First-principles data

| formula | case | functional | remark | bond length O-Si [Å] | bond length O-Zr (to the adsorbate) [Å] |
|---|---|---|---|---|---|
| α-cristobalite SiO2(101) with 4.9 single silanols per nm² | surface O atom (bonded to Si, and to Zr of the adsorbate; 0.3 Å below the adsorbate-free surface's top heavy atom) beside the adsorbed product of the step O-ZrCl3* + H2O → O-ZrCl2(OH)* + HCl (earlier: ZrCl4 binds at O-H and loses Cl as HCl), coverage 0.61 per nm² | r2SCAN+rVV10 | the product may have lower forms | 1.61 | 1.95 |